crystal  symmetry  method  result
Rb2SnI2Br2  I4/mmm  r2SCAN+rVV10  m*_DOS (electrons) 0.69 mₑ; N_c at 300 K 1.4e+19 per cm³; gap to the next-higher conduction band 0.00 eV; effective mass (holes) 0.16 mₑ; hole DOS mass m_dh 0.60 mₑ; effective density of states in the valence band at 300 K 1.2e+19 per cm³
TiInBa2Te5  Cmc21, orthorhombic  r2SCAN+rVV10  m*_DOS (electrons) 7.3 mₑ; N_c at 300 K 5e+20 per cm³; E(next same-spin CB) − E(lowest CB) 0.00 eV; effective mass (holes) 3.7 mₑ; hole DOS mass m_dh 8.0 mₑ; effective density of states in the valence band at 300 K 5.7e+20 per cm³